Calculated properties

Calculations on HI on I/Mo(110) at an I precoverage of 5.3 atoms/nm² (in-plane cell area 1.12 nm²) with rev-vdW-DF2 yield a shortest bond from adsorbate I to surface Mo of 2.85 Å and a I-H bond length within the adsorbate of 1.69 Å.